DFT results

compound & case & theory & remark & result \\
\hline
attack of aqueous F⁻ that breaks the Si–Si bond of the SiGe cluster model SiF$_3$-Si(SiH$_3$)(GeH$_3$)$_2$ & 3 additional explicit water molecules, 1 M etchant, associative mechanism & ωB97M-V/SMD//B3LYP-D4 & this method missed its lab check & gas-phase ΔE$_{el}$ part of the activation Gibbs energy at 25 °C 44.0 kJ/mol; continuum solvation contribution to ΔG‡ at 25 °C 0.1 kJ/mol; ZPE correction to the activation free energy at 25 °C -3.7 kJ/mol; finite-temperature enthalpy correction to the Gibbs free energy barrier (without ZPVE) at 25 °C -6.1 kJ/mol; −TΔS contribution to ΔG‡ at 25 °C 13.5 kJ/mol \\
the aqueous cleavage of the Si-F bond of Si(OH)3-F by OH⁻ & no further explicit waters, etchant at 1 mol/L, associative path & ωB97M-V/SMD//B3LYP-D4 & this method missed its lab check; with so few waters the barrier may be far off & gas-phase ΔE$_{el}$ part of the activation Gibbs energy at 25 °C 20.4 kJ/mol; continuum solvation contribution to ΔG‡ at 25 °C 31.3 kJ/mol; ZPE correction to the activation free energy at 25 °C -1.4 kJ/mol; finite-temperature enthalpy correction to the Gibbs free energy barrier (without ZPVE) at 25 °C -3.8 kJ/mol; −TΔS contribution to ΔG‡ at 25 °C 9.9 kJ/mol \\
aqueous cleavage of the Si-O bond of SiH2(SiH3)-OH (a cluster model of silicon) by acid hydrolysis with H3O⁺ & 3 additional explicit water molecules, 1 M etchant, associative mechanism & ωB97M-V/SMD//B3LYP-D4 & this method missed its lab check; probably too high, as the hydronium must stay beside the bond & gas-phase ΔE$_{el}$ part of the activation Gibbs energy at 25 °C -52.9 kJ/mol; continuum solvation contribution to ΔG‡ at 25 °C 40.4 kJ/mol; ZPE correction to the activation free energy at 25 °C 11.6 kJ/mol; finite-temperature enthalpy correction to the Gibbs free energy barrier (without ZPVE) at 25 °C -0.5 kJ/mol; −TΔS contribution to ΔG‡ at 25 °C 50.0 kJ/mol \\
Si–Si oxidation by ClO⁻(aq) in silicon modeled as the SiH(SiH$_3$)F-SiH$_3$ cluster & stepwise oxidative pathway, 1 M etchant, 3 added explicit waters & ωB97M-V/SMD//B3LYP-D4 & this method missed its lab check; only the oxidant's O transfer was searched, and its Cl transfer may be much faster & gas-phase ΔE$_{el}$ part of the activation Gibbs energy at 25 °C 44.9 kJ/mol; continuum solvation contribution to ΔG‡ at 25 °C -5.6 kJ/mol; ZPE correction to the activation free energy at 25 °C -2.1 kJ/mol; finite-temperature enthalpy correction to the Gibbs free energy barrier (without ZPVE) at 25 °C -0.9 kJ/mol; −TΔS contribution to ΔG‡ at 25 °C 2.2 kJ/mol \\
HF$_2$⁻/NH$_4$⁺ etching of the Ge-H bond of the GeH(SiH$_3$)$_2$-H cluster (model for SiGe) in water & with 3 extra waters treated explicitly, 1 mol L⁻¹ preassembled etchant, direct pathway involving no adduct & ωB97M-V/SMD//B3LYP-D4 & this method missed its lab check; ωB97M-V's barriers for Ge and SiGe are far above those from measured etch rates & gas-phase ΔE$_{el}$ part of the activation Gibbs energy at 25 °C 123.0 kJ/mol; continuum solvation contribution to ΔG‡ at 25 °C -38.1 kJ/mol; ZPE correction to the activation free energy at 25 °C -1.7 kJ/mol; finite-temperature enthalpy correction to the Gibbs free energy barrier (without ZPVE) at 25 °C 1.9 kJ/mol; −TΔS contribution to ΔG‡ at 25 °C 47.8 kJ/mol \\
hydrolysis of the Y-O bond of Y(OH)$_2$(H$_2$O)-OSi(OH)$_3$ under acidic conditions with H$_3$O⁺ in aqueous solution (cluster model of a silicate of Y) & 3 additional explicit water molecules, 1 M etchant, hydrolysis & ωB97M-V/SMD//B3LYP-D4 & this method missed its lab check; the metal has fewer neighbors than in many solids, so may react far more easily than its film; the metal may hold too few waters; ωB97M-V's barriers on metals are below measured ones; forms with a further bridge, which can be much lower, were left out & gas-phase ΔE$_{el}$ part of the activation Gibbs energy at 25 °C -9.4 kJ/mol; continuum solvation contribution to ΔG‡ at 25 °C 59.5 kJ/mol; ZPE correction to the activation free energy at 25 °C -2.5 kJ/mol; finite-temperature enthalpy correction to the Gibbs free energy barrier (without ZPVE) at 25 °C -4.3 kJ/mol \\
hydrated F⁻ cleaving the Si-Si bond of SiH$_3$-SiH$_3$, a cluster model of silicon & no further explicit waters, etchant at 1 mol/L, associative path & ωB97M-V/SMD//B3LYP-D4 & this method missed its lab check; rough, as its top isn't a saddle; with so few waters the barrier may be far off & gas-phase ΔE$_{el}$ part of the activation Gibbs energy at 25 °C 44.1 kJ/mol; continuum solvation contribution to ΔG‡ at 25 °C -6.4 kJ/mol; ZPE correction to the activation free energy at 25 °C -1.4 kJ/mol; finite-temperature enthalpy correction to the Gibbs free energy barrier (without ZPVE) at 25 °C 1.4 kJ/mol; −TΔS contribution to ΔG‡ at 25 °C -4.8 kJ/mol \\
oxidation of the Ge-Si bond in the SiGe cluster model Ge(SiH$_3$)(OH)F-SiH$_3$ by aqueous peracetic acid & stepwise oxidative pathway, 1 M etchant, 3 added explicit waters & ωB97M-V/SMD//B3LYP-D4 & this method missed its lab check; ωB97M-V's barriers for Ge and SiGe are far above those from measured etch rates & gas-phase ΔE$_{el}$ part of the activation Gibbs energy at 25 °C 1.2 kJ/mol; continuum solvation contribution to ΔG‡ at 25 °C 6.0 kJ/mol; ZPE correction to the activation free energy at 25 °C 5.3 kJ/mol; finite-temperature enthalpy correction to the Gibbs free energy barrier (without ZPVE) at 25 °C -1.4 kJ/mol; −TΔS contribution to ΔG‡ at 25 °C 57.5 kJ/mol \\